1. Ge(111):H, one H on each top Ge atom, after substituting Br for 7.2 H per nm², reaction H(surface) + 1/2 Br2(g) → Br(surface) + 1/2 H2(g), 1.25 nm² surface cell: rev-vdW-DF2//r2SCAN+rVV10 (remark: r2SCAN+rVV10 missed its lab check on metals) mean reaction energy (from zero up to this coverage) -1.25 eV
2. Cl-covered Si(111) at 11.7 Cl atoms/nm², starting from the clean (2×2) reconstruction with adatoms and rest atoms, reaction Cl(g) → Cl(surface), 1.53 nm² surface cell: HSE06//r2SCAN+rVV10 (remark: r2SCAN+rVV10 missed its lab check on metals; a rebuilt layer, which a real surface needn't reach) mean reaction energy (from zero up to this coverage) -3.48 eV
3. (11-20) face of 4H-SiC, initially bare, after uptake of 7.5 F per square nanometre, reaction 1/2 F2(g) → F(surface), 1.07 nm² surface cell: rev-vdW-DF2//r2SCAN+rVV10 (remark: r2SCAN+rVV10 missed its lab check on metals) mean reaction energy (from zero up to this coverage) -4.32 eV, mean reaction energy (from 3.7 per nm² up to this coverage) -4.26 eV
4. GaN (0001) slab carrying 0.75 F per top Ga plus 1.9 adsorbed HF per nm², reaction HF(g) → HF(surface, split or whole), 1.05 nm² surface cell: r2SCAN+rVV10 (remark: not checked against measurements; a rebuilt layer, which a real surface needn't reach; the polar slab has an unscreened field) mean reaction energy (from zero up to this coverage) -1.73 eV, mean reaction energy (from 1.0 per nm² up to this coverage) -2.14 eV